Computed values

According to r2SCAN meta-GGA, rhombohedral GaNaO2 (R-3m, No. 166) (at 300 K) has a median mean free path (MFP) of heat-conducting phonons of 21 nm, a median speed of heat-carrying phonons of 3.9 km s⁻¹ and a κ-weighted median phonon relaxation time of 4.8 ps. According to r2SCAN meta-GGA, monoclinic BaBePO4F (Cc, No. 9) (at 300 K) has a median mean free path (MFP) of heat-conducting phonons of 8.6 nm, a median speed of heat-carrying phonons of 2.2 km s⁻¹ and a κ-weighted median phonon relaxation time of 4.4 ps. At the r2SCAN meta-GGA level, triclinic SnZnP2O7 (P-1, No. 2) (at 300 K) shows a median mean free path (MFP) of heat-conducting phonons of 10 nm, a median speed of heat-carrying phonons of 2.2 km s⁻¹ and a κ-weighted median phonon relaxation time of 4.6 ps. At the r2SCAN meta-GGA level, monoclinic ordered Hf0.5Zr0.5O2 (P21/c, No. 14) (at 300 K) shows a median mean free path (MFP) of heat-conducting phonons of 32 nm, a median speed of heat-carrying phonons of 3.4 km s⁻¹ and a κ-weighted median phonon relaxation time of 10 ps. At the r2SCAN meta-GGA level, orthorhombic MnGeN2 (Pna21, No. 33) (at 300 K) shows a median mean free path (MFP) of heat-conducting phonons of 230 nm, a median speed of heat-carrying phonons of 3.4 km s⁻¹ and a κ-weighted median phonon relaxation time of 66 ps. At the r2SCAN+U level, Sr2CrOsO6 (R-3) (at 300 K) shows a median mean free path (MFP) of heat-conducting phonons of 5.2 nm, a median speed of heat-carrying phonons of 2.7 km s⁻¹ and a κ-weighted median phonon relaxation time of 2.5 ps. At the r2SCAN+U level, tetragonal NiBa2O4 (I4/mmm, No. 139) (at 300 K) shows a median mean free path (MFP) of heat-conducting phonons of 21 nm, a median speed of heat-carrying phonons of 2.4 km s⁻¹ and a κ-weighted median phonon relaxation time of 7.3 ps. According to r2SCAN+U, monoclinic VMg5O6 (C2/m, No. 12) (at 300 K) has a median mean free path (MFP) of heat-conducting phonons of 66 nm, a median speed of heat-carrying phonons of 5.5 km s⁻¹ and a κ-weighted median phonon relaxation time of 11 ps. At the r2SCAN meta-GGA level, tetragonal ZnNdAsO (P4/nmm, No. 129) (at 600 K) shows a median mean free path (MFP) of heat-conducting phonons of 7.6 nm, a median speed of heat-carrying phonons of 2.3 km s⁻¹ and a κ-weighted median phonon relaxation time of 4.0 ps. At the r2SCAN meta-GGA level, tetragonal ZnEuAsF (P4/nmm, No. 129) (at 300 K) shows a median mean free path (MFP) of heat-conducting phonons of 23 nm, a median speed of heat-carrying phonons of 2.0 km s⁻¹ and a κ-weighted median phonon relaxation time of 12 ps. At the r2SCAN+U level, double perovskite TiCoLa2O6 (at 600 K) shows a median mean free path (MFP) of heat-conducting phonons of 19 nm, a median speed of heat-carrying phonons of 3.0 km s⁻¹ and a κ-weighted median phonon relaxation time of 6.0 ps. According to r2SCAN meta-GGA, tetragonal Cd2GeSiP4 (I-4, No. 82) (at 600 K) has a median mean free path (MFP) of heat-conducting phonons of 210 nm, a median speed of heat-carrying phonons of 2.7 km s⁻¹ and a κ-weighted median phonon relaxation time of 60 ps. According to r2SCAN+U, triclinic SnInFe2O6 (P1, No. 1) (at 300 K) has a median mean free path (MFP) of heat-conducting phonons of 65 nm, a median speed of heat-carrying phonons of 3.2 km s⁻¹ and a κ-weighted median phonon relaxation time of 15 ps. At the r2SCAN meta-GGA level, triclinic La2Si2O7 (P1, No. 1) (at 600 K) shows a median mean free path (MFP) of heat-conducting phonons of 5.5 nm, a median speed of heat-carrying phonons of 2.8 km s⁻¹ and a κ-weighted median phonon relaxation time of 1.9 ps. At the r2SCAN meta-GGA level, tetragonal Ni4ZrHf2Sb4 (I-42m, No. 121) (at 300 K) shows a median mean free path (MFP) of heat-conducting phonons of 91 nm, a median speed of heat-carrying phonons of 2.6 km s⁻¹ and a κ-weighted median phonon relaxation time of 26 ps. At the r2SCAN meta-GGA level, rhombohedral Sr3SF3 (R-3, No. 148) (at 300 K) shows a median mean free path (MFP) of heat-conducting phonons of 41 nm, a median speed of heat-carrying phonons of 2.6 km s⁻¹ and a κ-weighted median phonon relaxation time of 14 ps. According to r2SCAN+rVV10, rhombohedral AlZnSbTe (R3m, No. 160) (at 300 K) has a median mean free path (MFP) of heat-conducting phonons of 98 nm, a median speed of heat-carrying phonons of 2.1 km s⁻¹ and a κ-weighted median phonon relaxation time of 46 ps. According to r2SCAN+rVV10, Sr3TaAs3O (Pnma) (at 600 K) has a median mean free path (MFP) of heat-conducting phonons of 17 nm, a median speed of heat-carrying phonons of 1.9 km s⁻¹ and a κ-weighted median phonon relaxation time of 7.2 ps. According to r2SCAN+U, hexagonal PtFe2Ba3O9 (P63mc, No. 186) (at 600 K) has a median mean free path (MFP) of heat-conducting phonons of 6.6 nm, a median speed of heat-carrying phonons of 2.7 km s⁻¹ and a κ-weighted median phonon relaxation time of 2.5 ps. At the r2SCAN+U level, AlVAsO6 (P42nm) (at 300 K) shows a median mean free path (MFP) of heat-conducting phonons of 71 nm, a median speed of heat-carrying phonons of 5.0 km s⁻¹ and a κ-weighted median phonon relaxation time of 11 ps. According to r2SCAN+rVV10, IrS4 (P21/c) (at 300 K) has a median mean free path (MFP) of heat-conducting phonons of 120 nm, a median speed of heat-carrying phonons of 2.9 km s⁻¹ and a κ-weighted median phonon relaxation time of 38 ps. At the r2SCAN+rVV10 level, monoclinic Al2Se3 (Cc, No. 9) (at 600 K) shows a median mean free path (MFP) of heat-conducting phonons of 42 nm, a median speed of heat-carrying phonons of 2.2 km s⁻¹ and a κ-weighted median phonon relaxation time of 16 ps. At the r2SCAN+rVV10 level, Er(OH)2Cl (P21/m) (at 300 K) shows a median mean free path (MFP) of heat-conducting phonons of 27 nm, a median speed of heat-carrying phonons of 2.3 km s⁻¹ and a κ-weighted median phonon relaxation time of 10 ps. According to r2SCAN meta-GGA, monoclinic RuPtSr2O6 (C2/m, No. 12) (at 600 K) has a median mean free path (MFP) of heat-conducting phonons of 18 nm, a median speed of heat-carrying phonons of 3.0 km s⁻¹ and a κ-weighted median phonon relaxation time of 5.6 ps. According to r2SCAN meta-GGA, orthorhombic LaS2 (Pnma, No. 62) (at 300 K) has a median mean free path (MFP) of heat-conducting phonons of 24 nm, a median speed of heat-carrying phonons of 2.6 km s⁻¹ and a κ-weighted median phonon relaxation time of 8.9 ps. According to r2SCAN meta-GGA, monoclinic YOF (P21/c, No. 14) (at 300 K) has a median mean free path (MFP) of heat-conducting phonons of 16 nm, a median speed of heat-carrying phonons of 3.1 km s⁻¹ and a κ-weighted median phonon relaxation time of 5.1 ps. At the r2SCAN meta-GGA level, InAlRuO6 (P-31c) (at 600 K) shows a median mean free path (MFP) of heat-conducting phonons of 19 nm, a median speed of heat-carrying phonons of 3.3 km s⁻¹ and a κ-weighted median phonon relaxation time of 5.4 ps. At the r2SCAN meta-GGA level, hexagonal Bi4CaSi3O13 (P63, No. 173) (at 300 K) shows a median mean free path (MFP) of heat-conducting phonons of 7.1 nm, a median speed of heat-carrying phonons of 1.9 km s⁻¹ and a κ-weighted median phonon relaxation time of 2.6 ps. According to r2SCAN meta-GGA, tetragonal InMg2CuS4 (I-42m, No. 121) (at 600 K) has a median mean free path (MFP) of heat-conducting phonons of 47 nm, a median speed of heat-carrying phonons of 2.7 km s⁻¹ and a κ-weighted median phonon relaxation time of 17 ps. At the r2SCAN meta-GGA level, monoclinic TiBaGe2O7 (C2, No. 5) (at 300 K) shows a median mean free path (MFP) of heat-conducting phonons of 8.6 nm, a median speed of heat-carrying phonons of 2.7 km s⁻¹ and a κ-weighted median phonon relaxation time of 3.3 ps. According to r2SCAN meta-GGA, tetragonal CaSe2 (I4/mcm, No. 140) (at 600 K) has a median mean free path (MFP) of heat-conducting phonons of 7.4 nm, a median speed of heat-carrying phonons of 2.5 km s⁻¹ and a κ-weighted median phonon relaxation time of 2.7 ps. According to r2SCAN meta-GGA, tetragonal AmAsO4 (I41/a, No. 88) (at 600 K) has a median mean free path (MFP) of heat-conducting phonons of 25 nm, a median speed of heat-carrying phonons of 2.5 km s⁻¹ and a κ-weighted median phonon relaxation time of 9.3 ps.